{"formula": "NiAlAs", "sg": "No. 216", "xc": "HISS", "theoretical energy band gap [eV]": 0.00}
{"formula": "Sr₄GeSeI₂", "sg": "No. 10", "xc": "DFT-r2SCAN", "⟨d_NN⟩ (Se site, 6-fold coordination) [angstrom]": 3.164}
{"formula": "Sc₃Ir₂Ag", "sg": "No. 65", "xc": "DFT-HSE06", "remark": "doubtful: it includes the strain energy of another functional's geometry", "E_form [eV atom⁻¹]": -0.90}
{"formula": "Ba₂MgH₆", "sg": "No. 164", "xc": "revTPSS", "E_form [eV atom⁻¹]": -0.59}
{"formula": "ordered Na₀.₅Li₀.₅InTe₂", "sg": "No. 82", "xc": "DFT-r2SCAN", "volume [Å³/atom]": 36.1}
{"formula": "Hf2TiRu3Fe3Ge3", "sg": "Imm2", "xc": "DFT-PBEsol", "volume [Å³/atom]": 13.5}
{"formula": "CaLa₂Cd₃", "sg": "No. 123", "xc": "SevenNet-0 (machine-learned potential)", "compression modulus [GPa]": 37}
{"formula": "MoPt₂Ni₂", "sg": "No. 12", "xc": "DFT-HSE06", "remark": "without LO-TO splitting", "highest phonon wavenumber at q = 0 (without LO–TO splitting) [cm^-1]": 224}
{"formula": "Ti₂TaMoNb₂C₆", "sg": "No. 5", "case": "-1% isotropic strain within the (001) plane", "xc": "r²SCAN+rVV10+SOC", "volume [Å³/atom]": 10.5}
{"formula": "HfNbSe₂Te₂", "sg": "No. 164", "xc": "r²SCAN+D3(BJ)", "lowest optical phonon frequency at Γ (imaginary shown as negative) [cm^-1]": 25.18}
{"formula": "ordered Mg₀.₅Zn₀.₅Lu", "sg": "No. 123", "xc": "MACE-MPA-0 (machine-learned potential)", "G_H [GPa]": 26.17, "isotropic Young's modulus in the Voigt–Reuss–Hill (VRH) scheme [GPa]": 66.57, "C11 [GPa]": 74.08, "C12 [GPa]": 38.61, "C13 [GPa]": 40.44, "C33 [GPa]": 55.42}
{"formula": "CsTlCu2Br3Cl", "sg": "P1", "case": "-2.4% biaxial strain in the (001) plane", "xc": "DFT-PBEsol", "E(ε) − E(0) [meV/atom]": 2.112, "average in-plane stress (σ_xx + σ_yy)/2 (tensile > 0) [GPa]": -0.443}
{"formula": "CsLi₂TeI", "sg": "No. 107", "xc": "PET-OMAD-S (machine-learned potential)", "remark": "without LO-TO splitting", "highest phonon wavenumber at q = 0 (without LO–TO splitting) [cm^-1]": 345}
{"formula": "Mg₃BN₃", "sg": "No. 123", "xc": "DFT-PBEsol", "theoretical energy band gap [eV]": 0.17}
{"formula": "TaVCrRu", "sg": "No. 99", "xc": "mBEEF", "average DOS within approximately ±0.2 eV of the Fermi level [states/eV per atom]": 0.346, "average band velocity magnitude at E_F [10⁵ m/s]": 4.096}
{"formula": "GaAl₂N₂As", "sg": "No. 119", "xc": "DFT-PBEsol", "average DOS within approximately ±0.2 eV of the Fermi level [states/eV per atom]": 0.147, "G_H [GPa]": 56.11, "isotropic Young's modulus in the Voigt–Reuss–Hill (VRH) scheme [GPa]": 147.5, "C11 [GPa]": 194.7, "C12 [GPa]": 90.87, "C13 [GPa]": 111.0}